Computed values

Crystal & Space group & Case & Functional & Remark & Result \\
\hline
Au3Bi5Sb & P31m & neutral Bi vacancy (12-fold site), supercell size: 27 atoms & DFT-r2SCAN & - & DOS within ~0.4 eV of E_F 0.463 states/eV per atom \\
Rh3W & P63/mmc & - & DFT-PBEsol & - & DOS within ~0.4 eV of E_F 0.695 states/eV per atom \\
niobium disilicide & P3112 & neutral antisite Nb on the Si sublattice, supercell size: 27 atoms & r2SCAN+rVV10 & - & DOS within ~0.4 eV of E_F 0.332 states/eV per atom \\
Au3Hf3Ir2 & P-62m & - & DFT (LDA) & doubtful & DOS within ~0.4 eV of E_F 0.509 states/eV per atom \\
CaO4Ti2 & Cmcm & - & AM05 & - & DOS within ~0.4 eV of E_F 0.423 states/eV per atom \\
Ag2ZnAsS4 & I-4 & - & DFT (LDA) & doubtful: the cell's symmetry or starting geometry may have kept it from a lower structure & DOS within ~0.4 eV of E_F 0.304 states/eV per atom \\
AlNi4U & F-43m & neutral antisite Ni on the Al sublattice, supercell size: 24 atoms & DFT-HSE06 & - & DOS within ~0.4 eV of E_F 0.675 states/eV per atom \\
OZr3 & P6322 & F substituting for O, 1/6 substitution & DFT (LDA) & - & DOS within ~0.4 eV of E_F 0.712 states/eV per atom \\
Hf5Nb3In4 & Cm & - & DFT-r2SCAN & doubtful: the average over energy may be far from the value at the Fermi level itself, and can even change the other way & DOS within ~0.4 eV of E_F 0.744 states/eV per atom \\
Cu5Pt2Zn & Pbam & Ga substituting for Cu (site 3 of 3), 1/20 substitution & DFT-HSE06 & - & DOS within ~0.4 eV of E_F 0.165 states/eV per atom \\
Nb2AlC MAX phase & P63/mmc & Mg substituting for Al, 1 in 8 & DFT-PBEsol & - & DOS within ~0.4 eV of E_F 0.378 states/eV per atom \\
As5BiY6 & C2/m & - & DFT-PBEsol & - & DOS within ~0.4 eV of E_F 0.142 states/eV per atom \\
As2P3SbSc6 & P-1 & - & TM & - & DOS within ~0.4 eV of E_F 0.172 states/eV per atom \\
CGe9Si2 & P3m1 & P substituting for Si (site 2 of 2), 1/6 substitution & DFT-HSE06 & - & DOS within ~0.4 eV of E_F 0.111 states/eV per atom \\
AgAu5Sb & P4/mmm & As substituting for Sb, 1/4 substitution & DFT-HSE06 & - & DOS within ~0.4 eV of E_F 0.312 states/eV per atom \\
Hf2Mo2V3 & C2/m & - & DFT-r2SCAN & - & DOS within ~0.4 eV of E_F 1.265 states/eV per atom \\
Nb6S8Sn & P-3 & neutral S vacancy (6-fold site), supercell size: 30 atoms & HISS & doubtful & DOS within ~0.4 eV of E_F 0.163 states/eV per atom \\
W2TiMoS8 & P3m1 & neutral W-on-Ti antisite, 48-atom cell & HSEsol & - & DOS within ~0.4 eV of E_F 0.120 states/eV per atom \\
Mn2Fe4Ga2C & P4/mmm & Pb substituting for Ga, 12.5% Pb & DFT-PBEsol & - & DOS within ~0.4 eV of E_F 0.751 states/eV per atom; spin polarization around the Fermi energy -36.51 %; total magnetization of the cell 47.1 Bohr magnetons; maximum local spin moment 2.307 Bohr magnetons \\
TiAgCu4 & F-43m & Li substituting for Cu, 1 in 16 & r2SCAN+SOC & - & DOS within ~0.4 eV of E_F 0.558 states/eV per atom \\
HfSiW & Pnma & Ga substituting for W, 1/8 substitution & DFT-PBEsol & - & DOS within ~0.4 eV of E_F 0.406 states/eV per atom \\
In5SnY2 & Pbam & neutral antisite In on the Sn sublattice, supercell size: 32 atoms & DFT-HSE06 & - & DOS within ~0.4 eV of E_F 0.359 states/eV per atom \\
Cu3S4Sb & P-43m & - & DFT (LDA) & - & DOS within ~0.4 eV of E_F 0.377 states/eV per atom \\
Pt2Cu5Ge & Pbam & - & DFT-r2SCAN & - & DOS within ~0.4 eV of E_F 0.314 states/eV per atom \\
AgAl3Au4Ca2 & P-4m2 & neutral O interstitial defect, supercell size: 30 atoms & DFT-HSE06 & - & DOS within ~0.4 eV of E_F 0.336 states/eV per atom \\
Pd4Ni & R-3m & - & DFT-r2SCAN & - & DOS within ~0.4 eV of E_F 0.986 states/eV per atom; spin polarization around the Fermi energy -35.25 %; maximum local spin moment 1.127 Bohr magnetons \\
Ca2Ge2Pt & C2/m & neutral Ca vacancy (8-fold site), supercell size: 30 atoms & DFT-PBEsol & - & DOS within ~0.4 eV of E_F 0.481 states/eV per atom \\
Lu4S3Se & Pm-3m & - & SOGGA & - & DOS within ~0.4 eV of E_F 0.385 states/eV per atom; Voigt–Reuss–Hill shear modulus 43.94 GPa; Young's modulus E in the Hill approximation 116.4 GPa; energy of mixing ΔE_mix (reference states: LuS and LuSe, both in space group Fm-3m) 23.10 meV/atom; polycrystalline Poisson's ratio ν (Hill average) 0.325; longitudinal wave velocity of the polycrystalline aggregate 4.233 km s⁻¹ \\
Ca5Zn3 & Fmmm & Ga substituting for Zn (site 2 of 3), 1/12 substitution & HSEsol+SOC & - & DOS within ~0.4 eV of E_F 0.669 states/eV per atom \\
Li2N2U & P-3m1 & neutral Li vacancy, supercell size: 30 atoms & SCAN+rVV10 & - & DOS within ~0.4 eV of E_F 0.771 states/eV per atom; spin polarization around the Fermi energy 95.24 %; total magnetization of the cell 11 Bohr magnetons; maximum local spin moment 1.843 Bohr magnetons \\
Sc3RhZn8 & Cm & - & DFT (LDA) & - & DOS within ~0.4 eV of E_F 0.540 states/eV per atom \\
AlInS2 & C2/m & - & MS2 & - & DOS within ~0.4 eV of E_F 0.060 states/eV per atom \\